{"compound": "acetic acid adsorbed on GaN(10-10), with one F on each top Ga and one H on each top N", "system": "non-dissociative adsorption, θ = 1.01 nm⁻²", "method": "r²SCAN+rVV10", "surface preparation energy (distortion to the adsorption geometry) [eV]": 0.12, "energy cost of distorting the adsorbate from its free geometry to its adsorbed geometry [eV]": 0.06, "interaction energy of the deformed adsorbate and surface [eV]": -1.20, "nonlocal dispersion contribution to the adsorption energy [eV]": -0.24}
{"compound": "W(CO)6 adsorbed on 4H-SiC(0001), with one H on each top Si atom", "system": "coverage 1.02 per nm², intact", "method": "r²SCAN+rVV10", "surface preparation energy (distortion to the adsorption geometry) [eV]": 0.00, "energy cost of distorting the adsorbate from its free geometry to its adsorbed geometry [eV]": 0.00, "interaction energy of the deformed adsorbate and surface [eV]": -0.29, "nonlocal dispersion contribution to the adsorption energy [eV]": -0.27}
{"compound": "Hf(NMe2)4 adsorbed on Ge(110), with one H on each top Ge atom", "system": "coverage 0.74 per nm², intact", "method": "r²SCAN+rVV10", "surface preparation energy (distortion to the adsorption geometry) [eV]": 0.01, "energy cost of distorting the adsorbate from its free geometry to its adsorbed geometry [eV]": 0.03, "interaction energy of the deformed adsorbate and surface [eV]": -0.60, "nonlocal dispersion contribution to the adsorption energy [eV]": -0.46}
{"compound": "EtSH adsorbed on bare amorphous HfO2", "system": "non-dissociative adsorption, θ = 0.84 nm⁻²", "method": "r²SCAN+rVV10", "remark": "one small patch, and a learned potential made the glass; at best metastable, as a reacted form is lower in r2SCAN+rVV10", "surface preparation energy (distortion to the adsorption geometry) [eV]": 0.30, "energy cost of distorting the adsorbate from its free geometry to its adsorbed geometry [eV]": 0.10, "interaction energy of the deformed adsorbate and surface [eV]": -1.95, "nonlocal dispersion contribution to the adsorption energy [eV]": -0.36}